Crystal  Space group  Method  Result
Fe₆Co₃SiGe₂  C2/m  HSE06  net moment 1.98 μB per atom
RbCd3ZnPAs2  Pmm2  LAK  energy of formation -0.33 eV per atom